DFT results

According to r2SCAN, an O atom (bonded to 1 Ga and 2 Zn; 3.48 Å from the defect) at interstitial H (charge -1; as a hydroxyl; nearest metals Ga at 2.4 Å, Zn at 2.5 Å, Ga at 2.5 Å, Zn at 2.7 Å and Zn at 2.8 Å) in amorphous InGaZnO4 (cooled at 3 K/ps) (remark: such values missed their lab check; a learned potential made the glass; it may ionize in a larger cell; metals trap two of the electrons, and in HSE06 such forms are almost never as stable as charge +1; includes a lasting rearrangement of the glass) has a nuclear quadrupole coupling constant C_Q of ¹⁷O of 4.02 MHz and an EFG asymmetry parameter η of 0.68.